{"compound": "(100)-oriented Co2HfSi2 surface", "space_group": "I4/mmm, #139", "system": "film thickness 7.4 Å", "method": "DFT-r2SCAN", "surface energy per unit area [J m⁻²]": 2.84}